Relaxed structures from a DFT study of the ligand transfer O* + PF5 → O-PF4* + F*, which hands F to a top Zn atom (originally bonded to 3 O) on bare wurtzite ZnO(10-10)

They can include metastable forms and reference structures, such as a clean host or a free molecule. Learned potentials proposed many of the starting structures, and made any amorphous part.

A slab (F5O64PZn64), relaxed in r2SCAN+rVV10 with the first 64 atoms held:
134
Lattice="12.232 0 0 -5.4269 10.9622 0 0 0 25" pbc="T T F"
O 2.527 0.332 6
O 8.643 0.332 6
O 4.228 3.072 6
O 10.344 3.072 6
O -0.187 5.813 6
O 5.929 5.813 6
O 1.514 8.554 6
O 7.63 8.554 6
Zn 0.992 1.289 6.344
Zn 7.108 1.289 6.344
Zn 2.693 4.03 6.344
Zn 8.809 4.03 6.344
Zn -1.722 6.77 6.344
Zn 4.394 6.77 6.344
Zn -0.02 9.511 6.344
Zn 6.096 9.511 6.344
Zn 3.892 1.382 6.815
Zn 10.008 1.382 6.815
Zn -0.522 4.123 6.815
Zn 5.593 4.123 6.815
Zn 1.179 6.863 6.815
Zn 7.295 6.863 6.815
Zn -3.236 9.604 6.815
Zn 2.88 9.604 6.815
O 5.562 0.35 6.964
O 11.678 0.35 6.964
O 1.147 3.091 6.964
O 7.263 3.091 6.964
O 2.848 5.832 6.964
O 8.964 5.832 6.964
O -1.566 8.572 6.964
O 4.55 8.572 6.964
O 3.349 1.715 8.765
O 9.465 1.715 8.765
O -1.066 4.455 8.765
O 5.05 4.455 8.765
O 0.635 7.196 8.765
O 6.751 7.196 8.765
O -3.779 9.936 8.765
O 2.336 9.936 8.765
Zn 6.102 0.01 8.878
Zn 12.218 0.01 8.878
Zn 1.687 2.75 8.878
Zn 7.803 2.75 8.878
Zn 3.389 5.491 8.878
Zn 9.505 5.491 8.878
Zn -1.026 8.231 8.878
Zn 5.09 8.231 8.878
Zn 3.021 0.02 9.675
Zn 9.136 0.02 9.675
Zn 4.722 2.76 9.675
Zn 10.838 2.76 9.675
Zn 0.307 5.501 9.675
Zn 6.423 5.501 9.675
Zn 2.008 8.242 9.675
Zn 8.124 8.242 9.675
O 0.285 1.722 9.758
O 6.401 1.722 9.758
O 1.986 4.463 9.758
O 8.102 4.463 9.758
O -2.428 7.203 9.758
O 3.688 7.203 9.758
O -0.727 9.944 9.758
O 5.389 9.944 9.758
O 2.484 0.332 11.57
O 8.608 0.349 11.562
Zn 0.816 1.39 11.637
Zn 6.927 1.389 11.639
O 4.198 3.074 11.563
O 10.317 3.082 11.566
Zn 2.525 4.128 11.628
Zn 8.642 4.13 11.638
O -0.214 5.841 11.556
O 5.891 5.836 11.559
Zn -1.892 6.876 11.639
Zn 4.215 6.877 11.638
O 1.499 8.583 11.574
O 7.601 8.57 11.554
Zn -0.196 9.606 11.642
Zn 5.933 9.604 11.619
Zn 3.893 1.359 12.448
Zn -0.521 4.132 12.443
Zn 5.599 4.117 12.434
Zn 7.315 6.858 12.441
O 11.661 0.33 12.549
Zn 9.999 1.375 12.456
O 1.141 3.094 12.526
O 7.264 3.084 12.542
O 2.839 5.826 12.53
O 8.967 5.825 12.536
Zn 1.178 6.869 12.455
Zn -3.238 9.576 12.478
Zn 2.876 9.625 12.484
O 5.568 0.335 12.561
O -1.568 8.565 12.555
O 4.548 8.592 12.551
O 5.057 4.42 14.349
O -1.09 4.53 14.336
O 6.752 7.184 14.322
Zn 0.052 0.097 14.424
O 3.35 1.702 14.361
O 9.476 1.697 14.366
O 0.613 7.22 14.36
Zn 5.064 8.136 14.41
O -3.799 9.923 14.376
O 2.401 9.937 14.426
Zn 1.701 2.778 14.468
Zn 7.802 2.76 14.482
Zn 3.377 5.439 14.463
Zn 9.465 5.564 14.499
Zn -1.085 8.227 14.518
Zn 0.682 10.946 14.503
Zn 4.917 2.615 14.977
Zn -1.28 2.75 14.978
Zn 0.472 5.415 14.986
Zn 6.587 5.392 14.976
Zn 2.162 8.123 15.013
Zn -2.249 10.86 15.001
Zn 9.218 0.014 15.203
O 0.266 1.791 15.206
O 3.7 7.139 15.229
Zn 8.168 8.182 15.219
O 6.468 1.676 15.309
O 2.001 4.449 15.318
O 8.137 4.444 15.296
O -2.47 7.233 15.347
O -0.695 9.921 15.312
O 5.477 9.879 15.371
F 6.698 8.476 16.87
F -5.252 10.751 16.955
P 5.694 9.799 17.057
F 10.094 0.187 17.153
F 4.413 8.851 17.173
F 5.853 9.771 18.623

A slab (F5O64PZn64), relaxed in r2SCAN+rVV10 with the first 64 atoms held:
134
Lattice="12.232 0 0 -5.4269 10.9622 0 0 0 25" pbc="T T F"
O 2.527 0.332 6
O 8.643 0.332 6
O 4.228 3.072 6
O 10.344 3.072 6
O -0.187 5.813 6
O 5.929 5.813 6
O 1.514 8.554 6
O 7.63 8.554 6
Zn 0.992 1.289 6.344
Zn 7.108 1.289 6.344
Zn 2.693 4.03 6.344
Zn 8.809 4.03 6.344
Zn -1.722 6.77 6.344
Zn 4.394 6.77 6.344
Zn -0.02 9.511 6.344
Zn 6.096 9.511 6.344
Zn 3.892 1.382 6.815
Zn 10.008 1.382 6.815
Zn -0.522 4.123 6.815
Zn 5.593 4.123 6.815
Zn 1.179 6.863 6.815
Zn 7.295 6.863 6.815
Zn -3.236 9.604 6.815
Zn 2.88 9.604 6.815
O 5.562 0.35 6.964
O 11.678 0.35 6.964
O 1.147 3.091 6.964
O 7.263 3.091 6.964
O 2.848 5.832 6.964
O 8.964 5.832 6.964
O -1.566 8.572 6.964
O 4.55 8.572 6.964
O 3.349 1.715 8.765
O 9.465 1.715 8.765
O -1.066 4.455 8.765
O 5.05 4.455 8.765
O 0.635 7.196 8.765
O 6.751 7.196 8.765
O -3.779 9.936 8.765
O 2.336 9.936 8.765
Zn 6.102 0.01 8.878
Zn 12.218 0.01 8.878
Zn 1.687 2.75 8.878
Zn 7.803 2.75 8.878
Zn 3.389 5.491 8.878
Zn 9.505 5.491 8.878
Zn -1.026 8.231 8.878
Zn 5.09 8.231 8.878
Zn 3.021 0.02 9.675
Zn 9.136 0.02 9.675
Zn 4.722 2.76 9.675
Zn 10.838 2.76 9.675
Zn 0.307 5.501 9.675
Zn 6.423 5.501 9.675
Zn 2.008 8.242 9.675
Zn 8.124 8.242 9.675
O 0.285 1.722 9.758
O 6.401 1.722 9.758
O 1.986 4.463 9.758
O 8.102 4.463 9.758
O -2.428 7.203 9.758
O 3.688 7.203 9.758
O -0.727 9.944 9.758
O 5.389 9.944 9.758
O 2.498 0.34 11.566
O 8.612 0.36 11.564
Zn 0.824 1.383 11.639
Zn 6.93 1.395 11.639
O 4.2 3.084 11.562
O 10.314 3.087 11.555
Zn 2.52 4.123 11.637
Zn 8.644 4.125 11.622
O -0.228 5.828 11.562
O 5.894 5.831 11.56
Zn -1.901 6.876 11.638
Zn 4.216 6.875 11.64
O 1.484 8.573 11.56
O 7.6 8.563 11.565
Zn -0.195 9.615 11.635
Zn 5.928 9.615 11.638
Zn 10.028 1.377 12.449
Zn -0.508 4.104 12.439
Zn 1.177 6.859 12.44
Zn 2.883 9.606 12.444
O 5.559 0.347 12.543
Zn 3.891 1.378 12.46
O 1.151 3.077 12.549
Zn 5.587 4.128 12.452
O 2.84 5.824 12.537
O 8.945 5.817 12.546
Zn 7.279 6.861 12.463
O -1.569 8.569 12.541
O 4.548 8.571 12.543
Zn -3.24 9.596 12.465
O 11.683 0.342 12.555
O 7.264 3.105 12.552
O 9.468 1.742 14.346
O -1.078 4.446 14.331
O 3.33 1.719 14.366
Zn 7.766 2.686 14.437
O 5.038 4.438 14.35
Zn -2.679 5.55 14.421
O 0.665 7.202 14.358
O 6.766 7.197 14.373
O -3.793 9.93 14.375
O 2.348 9.924 14.362
Zn 12.207 0.027 14.514
Zn 1.656 2.751 14.509
Zn 3.35 5.47 14.477
Zn -0.996 8.257 14.482
Zn 5.098 8.266 14.483
Zn 0.665 10.946 14.488
Zn 4.867 2.654 15.026
Zn 0.441 5.408 14.998
Zn -3.933 8.135 15.042
Zn 2.232 8.114 14.981
Zn -2.251 10.88 14.993
Zn 3.864 10.91 15
Zn -1.253 2.683 15.077
Zn 6.381 5.51 15.151
O 0.292 1.713 15.337
O 6.409 1.684 15.268
O 1.985 4.448 15.311
O 8.108 4.472 15.315
O 3.775 7.147 15.29
O -2.363 7.202 15.264
O -0.707 9.934 15.323
O 5.402 9.944 15.315
F 8.436 2.837 16.982
F 6.525 4.208 16.998
P 8.193 4.429 17.018
F 9.784 4.697 16.968
F 7.872 6.051 17.01
F 8.176 4.431 18.589

A slab (F5O64PZn64), relaxed in r2SCAN+rVV10 with the first 64 atoms held:
134
Lattice="12.232 0 0 -5.4269 10.9622 0 0 0 25" pbc="T T F"
O 2.527 0.332 6
O 8.643 0.332 6
O 4.228 3.072 6
O 10.344 3.072 6
O -0.187 5.813 6
O 5.929 5.813 6
O 1.514 8.554 6
O 7.63 8.554 6
Zn 0.992 1.289 6.344
Zn 7.108 1.289 6.344
Zn 2.693 4.03 6.344
Zn 8.809 4.03 6.344
Zn -1.722 6.77 6.344
Zn 4.394 6.77 6.344
Zn -0.02 9.511 6.344
Zn 6.096 9.511 6.344
Zn 3.892 1.382 6.815
Zn 10.008 1.382 6.815
Zn -0.522 4.123 6.815
Zn 5.593 4.123 6.815
Zn 1.179 6.863 6.815
Zn 7.295 6.863 6.815
Zn -3.236 9.604 6.815
Zn 2.88 9.604 6.815
O 5.562 0.35 6.964
O 11.678 0.35 6.964
O 1.147 3.091 6.964
O 7.263 3.091 6.964
O 2.848 5.832 6.964
O 8.964 5.832 6.964
O -1.566 8.572 6.964
O 4.55 8.572 6.964
O 3.349 1.715 8.765
O 9.465 1.715 8.765
O -1.066 4.455 8.765
O 5.05 4.455 8.765
O 0.635 7.196 8.765
O 6.751 7.196 8.765
O -3.779 9.936 8.765
O 2.336 9.936 8.765
Zn 6.102 0.01 8.878
Zn 12.218 0.01 8.878
Zn 1.687 2.75 8.878
Zn 7.803 2.75 8.878
Zn 3.389 5.491 8.878
Zn 9.505 5.491 8.878
Zn -1.026 8.231 8.878
Zn 5.09 8.231 8.878
Zn 3.021 0.02 9.675
Zn 9.136 0.02 9.675
Zn 4.722 2.76 9.675
Zn 10.838 2.76 9.675
Zn 0.307 5.501 9.675
Zn 6.423 5.501 9.675
Zn 2.008 8.242 9.675
Zn 8.124 8.242 9.675
O 0.285 1.722 9.758
O 6.401 1.722 9.758
O 1.986 4.463 9.758
O 8.102 4.463 9.758
O -2.428 7.203 9.758
O 3.688 7.203 9.758
O -0.727 9.944 9.758
O 5.389 9.944 9.758
O 2.513 0.359 11.539
O 7.57 8.564 11.531
O 8.581 0.359 11.553
Zn 0.843 1.394 11.626
O 4.216 3.038 11.601
O 10.31 3.131 11.567
Zn 2.546 4.098 11.639
Zn 8.61 4.136 11.629
O -0.203 5.81 11.558
O 5.931 5.834 11.599
Zn -1.866 6.843 11.6
Zn 4.235 6.853 11.625
O 1.487 8.565 11.565
Zn -0.181 9.625 11.631
Zn 5.92 9.626 11.631
Zn 6.89 1.397 11.657
Zn 9.954 1.421 12.431
Zn 1.209 6.831 12.436
Zn -3.223 9.579 12.386
O 11.621 0.396 12.473
Zn -0.475 4.105 12.466
Zn 5.594 4.115 12.48
O 2.872 5.804 12.542
O 8.942 5.869 12.516
Zn 7.282 6.934 12.539
O -1.562 8.531 12.512
O 4.533 8.571 12.525
Zn 2.861 9.622 12.457
O 5.56 0.324 12.595
Zn 3.86 1.331 12.568
O 1.172 3.069 12.572
O 7.273 3.083 12.577
O -3.802 9.971 14.153
Zn 0.052 0.148 14.334
Zn 9.424 5.392 14.32
O 0.623 7.211 14.306
O 9.477 1.664 14.385
O 5.053 4.445 14.402
O -1.081 4.507 14.353
Zn 5.041 8.155 14.411
Zn -0.975 8.333 14.364
O 2.406 9.963 14.402
O 3.312 1.615 14.483
Zn 7.789 2.707 14.533
Zn 1.701 2.755 14.549
Zn 3.358 5.47 14.503
O 6.818 7.239 14.481
Zn 6.085 -0.001 14.565
Zn 4.839 2.623 15.015
Zn -1.26 2.711 14.983
Zn 6.577 5.422 15.041
Zn 2.149 8.147 14.968
Zn 4.048 10.794 14.975
Zn 0.421 5.465 15.151
O 5.638 9.825 15.233
O 0.268 1.748 15.317
O 6.408 1.704 15.348
O 8.132 4.439 15.301
O 1.973 4.469 15.325
O 3.691 7.18 15.302
O -0.725 9.907 15.335
Zn -2.422 10.76 15.317
O -2.325 7.108 15.435
Zn 7.618 8.736 15.453
F -3.565 9.779 16.691
F -0.57 6.44 16.817
P -2.23 6.81 16.937
F 8.427 7.078 17.207
F -2.392 5.388 17.519
F -1.839 7.876 17.964

A slab (F5O64PZn64), relaxed in r2SCAN+rVV10 with the first 64 atoms held:
134
Lattice="12.232 0 0 -5.4269 10.9622 0 0 0 25" pbc="T T F"
O 2.527 0.332 6
O 8.643 0.332 6
O 4.228 3.072 6
O 10.344 3.072 6
O -0.187 5.813 6
O 5.929 5.813 6
O 1.514 8.554 6
O 7.63 8.554 6
Zn 0.992 1.289 6.344
Zn 7.108 1.289 6.344
Zn 2.693 4.03 6.344
Zn 8.809 4.03 6.344
Zn -1.722 6.77 6.344
Zn 4.394 6.77 6.344
Zn -0.02 9.511 6.344
Zn 6.096 9.511 6.344
Zn 3.892 1.382 6.815
Zn 10.008 1.382 6.815
Zn -0.522 4.123 6.815
Zn 5.593 4.123 6.815
Zn 1.179 6.863 6.815
Zn 7.295 6.863 6.815
Zn -3.236 9.604 6.815
Zn 2.88 9.604 6.815
O 5.562 0.35 6.964
O 11.678 0.35 6.964
O 1.147 3.091 6.964
O 7.263 3.091 6.964
O 2.848 5.832 6.964
O 8.964 5.832 6.964
O -1.566 8.572 6.964
O 4.55 8.572 6.964
O 3.349 1.715 8.765
O 9.465 1.715 8.765
O -1.066 4.455 8.765
O 5.05 4.455 8.765
O 0.635 7.196 8.765
O 6.751 7.196 8.765
O -3.779 9.936 8.765
O 2.336 9.936 8.765
Zn 6.102 0.01 8.878
Zn 12.218 0.01 8.878
Zn 1.687 2.75 8.878
Zn 7.803 2.75 8.878
Zn 3.389 5.491 8.878
Zn 9.505 5.491 8.878
Zn -1.026 8.231 8.878
Zn 5.09 8.231 8.878
Zn 3.021 0.02 9.675
Zn 9.136 0.02 9.675
Zn 4.722 2.76 9.675
Zn 10.838 2.76 9.675
Zn 0.307 5.501 9.675
Zn 6.423 5.501 9.675
Zn 2.008 8.242 9.675
Zn 8.124 8.242 9.675
O 0.285 1.722 9.758
O 6.401 1.722 9.758
O 1.986 4.463 9.758
O 8.102 4.463 9.758
O -2.428 7.203 9.758
O 3.688 7.203 9.758
O -0.727 9.944 9.758
O 5.389 9.944 9.758
O 2.482 0.353 11.54
O 7.599 8.553 11.535
O 8.583 0.355 11.556
Zn 0.814 1.388 11.636
Zn 6.909 1.398 11.627
O 4.178 3.063 11.587
O 10.318 3.094 11.559
Zn 8.655 4.157 11.619
O -0.194 5.804 11.57
O 5.922 5.866 11.596
Zn -1.881 6.844 11.639
Zn 4.223 6.874 11.631
O 1.519 8.565 11.574
Zn -0.176 9.585 11.614
Zn 5.961 9.61 11.613
Zn 2.502 4.119 11.652
Zn 5.55 4.152 12.44
Zn -3.181 9.561 12.407
O 5.519 0.353 12.491
O 11.623 0.354 12.53
Zn 3.818 1.359 12.528
Zn 9.967 1.386 12.451
O 7.228 3.123 12.476
Zn -0.513 4.099 12.475
Zn 1.193 6.853 12.459
Zn 7.342 6.902 12.533
O -1.523 8.534 12.524
O 4.559 8.597 12.543
Zn 2.889 9.633 12.487
O 1.158 3.055 12.605
O 2.874 5.814 12.574
O 8.971 5.82 12.564
O -3.84 9.936 14.162
O 9.453 1.809 14.317
Zn 7.818 2.958 14.341
Zn 0.071 0.094 14.357
O 5.108 4.368 14.419
O -1.086 4.468 14.372
O 0.631 7.193 14.363
O 6.816 7.296 14.446
Zn 5.086 8.144 14.363
O 2.299 9.907 14.376
Zn 0.495 10.847 14.358
O 3.406 1.616 14.498
Zn 3.419 5.429 14.524
Zn 9.48 5.552 14.533
Zn -1.08 8.226 14.507
Zn 1.745 2.703 14.571
Zn 5.024 2.517 14.982
Zn -1.226 2.668 15.003
Zn 0.476 5.387 14.974
Zn 6.565 5.502 15.029
Zn 2.184 8.104 14.991
Zn 8.43 0.486 15.25
O 6.662 1.561 15.181
O 0.295 1.685 15.343
O 2.015 4.432 15.327
O -2.447 7.217 15.324
O 3.755 7.169 15.293
O -0.773 9.915 15.324
O 8.092 4.506 15.356
Zn -3.941 8.361 15.381
O 5.36 9.937 15.427
Zn -2.458 10.776 15.351
F -3.566 9.837 16.693
F 9.533 0.26 16.919
P 5.229 9.854 16.944
F 6.179 8.592 17.159
F 4.052 9.103 17.604
F 6.056 10.718 17.895

A slab (F5O64PZn64), relaxed in r2SCAN+rVV10 with the first 64 atoms held:
134
Lattice="12.232 0 0 -5.4269 10.9622 0 0 0 25" pbc="T T F"
O 2.527 0.332 6
O 8.643 0.332 6
O 4.228 3.072 6
O 10.344 3.072 6
O -0.187 5.813 6
O 5.929 5.813 6
O 1.514 8.554 6
O 7.63 8.554 6
Zn 0.992 1.289 6.344
Zn 7.108 1.289 6.344
Zn 2.693 4.03 6.344
Zn 8.809 4.03 6.344
Zn -1.722 6.77 6.344
Zn 4.394 6.77 6.344
Zn -0.02 9.511 6.344
Zn 6.096 9.511 6.344
Zn 3.892 1.382 6.815
Zn 10.008 1.382 6.815
Zn -0.522 4.123 6.815
Zn 5.593 4.123 6.815
Zn 1.179 6.863 6.815
Zn 7.295 6.863 6.815
Zn -3.236 9.604 6.815
Zn 2.88 9.604 6.815
O 5.562 0.35 6.964
O 11.678 0.35 6.964
O 1.147 3.091 6.964
O 7.263 3.091 6.964
O 2.848 5.832 6.964
O 8.964 5.832 6.964
O -1.566 8.572 6.964
O 4.55 8.572 6.964
O 3.349 1.715 8.765
O 9.465 1.715 8.765
O -1.066 4.455 8.765
O 5.05 4.455 8.765
O 0.635 7.196 8.765
O 6.751 7.196 8.765
O -3.779 9.936 8.765
O 2.336 9.936 8.765
Zn 6.102 0.01 8.878
Zn 12.218 0.01 8.878
Zn 1.687 2.75 8.878
Zn 7.803 2.75 8.878
Zn 3.389 5.491 8.878
Zn 9.505 5.491 8.878
Zn -1.026 8.231 8.878
Zn 5.09 8.231 8.878
Zn 3.021 0.02 9.675
Zn 9.136 0.02 9.675
Zn 4.722 2.76 9.675
Zn 10.838 2.76 9.675
Zn 0.307 5.501 9.675
Zn 6.423 5.501 9.675
Zn 2.008 8.242 9.675
Zn 8.124 8.242 9.675
O 0.285 1.722 9.758
O 6.401 1.722 9.758
O 1.986 4.463 9.758
O 8.102 4.463 9.758
O -2.428 7.203 9.758
O 3.688 7.203 9.758
O -0.727 9.944 9.758
O 5.389 9.944 9.758
O 5.868 5.823 11.532
O 7.617 8.581 11.539
O 2.515 0.298 11.601
O 8.608 0.39 11.567
Zn 0.845 1.358 11.639
Zn 6.908 1.397 11.629
O 4.231 3.093 11.6
O 10.328 3.069 11.558
Zn 2.534 4.112 11.625
Zn 8.665 4.102 11.6
O -0.215 5.824 11.565
Zn -1.883 6.884 11.631
Zn 4.217 6.886 11.632
O 1.452 8.579 11.553
Zn 5.947 9.615 11.625
Zn -0.237 9.618 11.656
Zn -0.491 4.09 12.436
Zn 7.308 6.838 12.385
Zn 2.825 9.643 12.43
Zn 3.893 1.373 12.48
Zn 10.057 1.363 12.465
O 1.171 3.063 12.543
O 7.241 3.13 12.517
Zn 5.58 4.194 12.54
O 2.832 5.829 12.525
O 8.968 5.79 12.513
Zn 1.16 6.88 12.457
O 4.492 8.619 12.473
O 5.572 0.342 12.576
O 11.704 0.327 12.573
O -1.568 8.546 12.594
Zn -3.268 9.554 12.566
O 6.728 7.233 14.151
Zn 7.729 2.65 14.319
O -1.079 4.468 14.305
Zn 5.155 8.372 14.334
O 3.355 1.706 14.403
O 9.454 1.764 14.352
Zn 3.335 5.414 14.413
Zn -2.678 5.59 14.365
O 0.703 7.222 14.402
O 2.347 9.886 14.384
Zn 0 0.013 14.549
Zn 1.66 2.73 14.504
O 5.115 4.5 14.482
O -3.816 9.835 14.483
Zn 0.659 10.929 14.532
Zn -1.043 8.223 14.564
Zn 4.881 2.683 15.04
Zn 0.441 5.407 14.973
Zn 2.346 8.053 14.975
Zn -2.291 10.847 15.015
Zn 3.842 10.932 14.983
Zn -1.273 2.721 15.151
O 3.936 7.084 15.232
O 0.278 1.724 15.327
O 6.434 1.699 15.298
O 1.984 4.442 15.305
O -2.425 7.165 15.333
Zn 8.11 8.017 15.314
O -0.722 9.927 15.348
O 5.372 9.969 15.32
O 8.21 4.364 15.44
Zn 5.913 5.999 15.45
F 6.965 7.034 16.689
F 9.975 3.698 16.812
P 8.313 4.066 16.941
F 6.742 4.331 17.224
F 8.157 2.64 17.517
F 8.711 5.132 17.966

A slab (F5O64PZn64), relaxed in r2SCAN+rVV10 with the first 64 atoms held:
134
Lattice="12.232 0 0 -5.4269 10.9622 0 0 0 25" pbc="T T F"
O 2.527 0.332 6
O 8.643 0.332 6
O 4.228 3.072 6
O 10.344 3.072 6
O -0.187 5.813 6
O 5.929 5.813 6
O 1.514 8.554 6
O 7.63 8.554 6
Zn 0.992 1.289 6.344
Zn 7.108 1.289 6.344
Zn 2.693 4.03 6.344
Zn 8.809 4.03 6.344
Zn -1.722 6.77 6.344
Zn 4.394 6.77 6.344
Zn -0.02 9.511 6.344
Zn 6.096 9.511 6.344
Zn 3.892 1.382 6.815
Zn 10.008 1.382 6.815
Zn -0.522 4.123 6.815
Zn 5.593 4.123 6.815
Zn 1.179 6.863 6.815
Zn 7.295 6.863 6.815
Zn -3.236 9.604 6.815
Zn 2.88 9.604 6.815
O 5.562 0.35 6.964
O 11.678 0.35 6.964
O 1.147 3.091 6.964
O 7.263 3.091 6.964
O 2.848 5.832 6.964
O 8.964 5.832 6.964
O -1.566 8.572 6.964
O 4.55 8.572 6.964
O 3.349 1.715 8.765
O 9.465 1.715 8.765
O -1.066 4.455 8.765
O 5.05 4.455 8.765
O 0.635 7.196 8.765
O 6.751 7.196 8.765
O -3.779 9.936 8.765
O 2.336 9.936 8.765
Zn 6.102 0.01 8.878
Zn 12.218 0.01 8.878
Zn 1.687 2.75 8.878
Zn 7.803 2.75 8.878
Zn 3.389 5.491 8.878
Zn 9.505 5.491 8.878
Zn -1.026 8.231 8.878
Zn 5.09 8.231 8.878
Zn 3.021 0.02 9.675
Zn 9.136 0.02 9.675
Zn 4.722 2.76 9.675
Zn 10.838 2.76 9.675
Zn 0.307 5.501 9.675
Zn 6.423 5.501 9.675
Zn 2.008 8.242 9.675
Zn 8.124 8.242 9.675
O 0.285 1.722 9.758
O 6.401 1.722 9.758
O 1.986 4.463 9.758
O 8.102 4.463 9.758
O -2.428 7.203 9.758
O 3.688 7.203 9.758
O -0.727 9.944 9.758
O 5.389 9.944 9.758
O 2.513 0.359 11.539
O 7.57 8.564 11.532
O 8.581 0.359 11.553
Zn 0.843 1.393 11.626
O 4.216 3.038 11.601
O 10.31 3.131 11.568
Zn 2.546 4.098 11.639
Zn 8.61 4.137 11.629
O -0.203 5.81 11.558
O 5.931 5.833 11.6
Zn -1.865 6.844 11.6
Zn 4.235 6.853 11.625
O 1.487 8.565 11.565
Zn -0.182 9.624 11.632
Zn 5.92 9.627 11.632
Zn 6.891 1.396 11.656
Zn 9.954 1.421 12.431
Zn 1.21 6.83 12.435
Zn -3.223 9.579 12.387
O 11.621 0.396 12.474
Zn -0.474 4.104 12.466
Zn 5.594 4.114 12.479
O 2.872 5.803 12.542
O 8.942 5.87 12.515
Zn 7.281 6.934 12.538
O -1.563 8.53 12.514
O 4.534 8.57 12.525
Zn 2.862 9.621 12.456
O 5.56 0.324 12.595
Zn 3.86 1.331 12.568
O 1.173 3.067 12.573
O 7.273 3.083 12.575
O -3.802 9.973 14.154
Zn 0.05 0.149 14.338
Zn 9.428 5.392 14.317
O 0.624 7.209 14.306
O 9.476 1.664 14.384
O 5.055 4.446 14.403
O -1.078 4.508 14.353
Zn 5.042 8.156 14.413
Zn -0.975 8.33 14.366
O 2.405 9.965 14.4
O 3.311 1.613 14.484
Zn 7.787 2.706 14.531
Zn 1.701 2.753 14.549
Zn 3.36 5.47 14.504
O 6.818 7.238 14.48
Zn 6.085 0 14.564
Zn 4.837 2.624 15.015
Zn -1.263 2.712 14.983
Zn 6.581 5.42 15.04
Zn 2.148 8.149 14.966
Zn 4.047 10.794 14.975
Zn 0.426 5.464 15.152
O 5.636 9.826 15.233
O 0.266 1.749 15.319
O 6.406 1.706 15.348
O 8.136 4.438 15.297
O 1.978 4.466 15.327
O 3.689 7.182 15.301
O -0.723 9.905 15.335
Zn -2.42 10.757 15.317
O -2.328 7.109 15.438
Zn 7.627 8.729 15.448
F -3.558 9.764 16.69
F -0.568 6.445 16.815
P -2.231 6.802 16.938
F 8.426 7.057 17.211
F -2.383 5.373 17.507
F -1.847 7.86 17.976
